Computed values

Within HSE06, a thin film exposing the (110) face of HfPtNiIn (about 9 Å thick, with cadmium in place of the outermost indium) is found to have a workfunction of 4.17 eV. BaMg2AgIn [Fmm2] was studied in BLYP, where its density of states N(E) averaged over approximately EF ± 0.4 eV equals 0.725 states/eV per atom. tetragonal Pb₇SeTe₆ [I4/mmm, #139] was studied in HLE16, where its calculated largest eigenvalue gap in the neighborhood of the Fermi level equals 1.416 eV and its calculated E_gap (HOMO-LUMO) equals 1.416 eV. Within PBEsol, substitutional S on the Se site (site 4 of 6) in monoclinic Cu₃GaAl₂Se₆ [C2, #5] (1 out of 12) is found to have an energy of substitution of -0.37 eV.